Simulation summary

Compound, Space group, Case, Method, Remark, Result
Y-In-Bi compound YInBi2, P4/mmm, "(110) face, 5.9 Å film", OFR2, -, average DOS within approximately ±0.2 eV of the Fermi level 0.554 states/eV per atom
Ir-Co-Ni-Al compound Ir2Co2NiAl5, -, "(110)-oriented film, about 8 Å thick ({101} on the underlying tetragonal axes), with Pt for the outermost Al", DFT (LDA), -, net magnetic moment μ 0.11 μ_B/atom
Mn-Al compound MnAl6, Cmcm, "platinum atom occupying an aluminum lattice site (Pt_Al) (site 2 of 3), 1 in 24", HISS, -, average DOS within approximately ±0.4 eV of the Fermi level 0.179 states/eV per atom
CeTi2O6, P-31m, "(11-20) surface, 7.6 Å film", DFT-PBEsol, -, surface energy per unit area 1.08 J m⁻²
Co2CuAl4, I4/mmm, -, EAM (force field), -, bulk modulus 92 GPa
potassium scandium ruthenium oxide KScRu2O6, Imm2, "(100) face, 5.6 Å film", DFT-PBEsol, doubtful, electron affinity χ 3.70 eV
ZrTiSi, P31m, "Ge substituting for Si (next to 6 Ti and 3 Zr), 1 in 9", DFT-r2SCAN, -, lattice parameter a 7.044 Å; lattice constant c 3.700 Å; mean dopant-site bond length (CN = 9) 2.672 Å; change in average atomic volume 0.313 %
C, R-3m, "S substituting for C (site 1 of 2), 3.57% S", r²SCAN+rVV10, -, lattice parameter a 2.474 Å; lattice constant c 21.52 Å; mean dopant-site bond length (CN = 3) 1.717 Å; change in average atomic volume 5.656 %
TaMo2C2, P4/mbm, -, DFT-r2SCAN, -, ρ_calc 11.57 g/cm^3; avg. NN distance rNN 2.270 Å; lattice parameter a 6.156 Å; lattice constant c 3.006 Å; mean nearest-neighbour (NN) separation for carbon 2.258 Å
LiNiSO4F, P-1, "neutral sulfur antisite on the nickel site (S_Ni) (site 1 of 2), 32-atom cell", DFT-PBEsol, -, net spin magnetization integrated over the cell 0.000 μB; maximum local spin moment 1.605 μB
ZrTi3Ni8, Immm, -, EAM (force field), doubtful: it relaxed to a cell whose proportions differ from the given one's by over 8%, mean atomic volume 13.2 Å³ per atom
ZrCl2Br2, P2/c, -, RS-DDH, -, calculated band gap Eg 4.94 eV